Compound; Space group; System; Functional; Remark; Result
CuAgMg4; I422; -; EAM (force field); doubtful: it relaxed to a cell whose proportions differ from the given one's by over 8%; atomic volume 20.8 Å^3/atom
ordered Sn0.5Ge0.5Se2; -; Sb_{Sn} in a sheet, 25% Sb substitution; PBEsol+SOC; -; electron work function 5.48 eV
Cu5Au; -; (10-10) film, thickness ≈ 12 Å, indexed as {11-20} in the underlying hexagonal cell, Ni substituted for the outermost Cu; DFT-PBEsol; -; calculated band-gap energy 0.00 eV
AlCo2Ta; Fm-3m; W_{Co}, substituted fraction x = 1/16; DFT-PBEsol; -; "average DOS within approximately ±0.4 eV of the Fermi level 0.570 states/eV per atom; spin polarization near the Fermi level 7.84 %; total magnetic moment per cell 12.54 μB; maximum local spin moment 1.014 μB"
SrCu2GeSe4; Ama2; Ga substituting for Ge, 1 in 4; optB88-vdW; -; "calculated widest band gap in the vicinity of the Fermi level 0.635 eV; calculated energy gap between occupied and unoccupied states 0.000 eV"
coloradoite (mercury(II) telluride); -; Sb_{Hg}, 25% Sb substitution; DFT-r2SCAN; doubtful: two programs disagree under PBEsol; "refractive index at 589 nm 2.814; imaginary part of the refractive index at 589 nm 2.024"
CuK4RbSb2(11-20) slab; R-3m; 11.8 Å thick film; SCAN+rVV10; -; calculated band-gap energy 0.52 eV
Ti4NiGaN2; P-6m2; (11-20) surface, 4.4 Å film; DFT-r2SCAN; -; average DOS within approximately ±0.2 eV of the Fermi level 0.553 states/eV per atom
YCuBi2; P4/nmm; (100) surface, 9.0 Å film; DFT-PBEsol; -; average DOS within approximately ±0.2 eV of the Fermi level 0.506 states/eV per atom
Al5Rh4Ta; P4/mmm; Co_{Al} (site 1 of 3), substituted fraction x = 1/20; PET-OMat-S (machine-learned potential); -; energy of substitution 2.35 eV
GaSrP; Pnma; As_{P}, substituted fraction x = 1/8; DFT-PBEsol; -; energy of substitution 0.07 eV
Bi6TeO12; R-3; S substituting for O (next to 1 Te), 1 in 24; DFT-HSE06; -; "lattice parameter c 9.430 Å; average nearest-neighbor distance at the doped site 2.413 Å; relative change in volume per atom 3.939 %"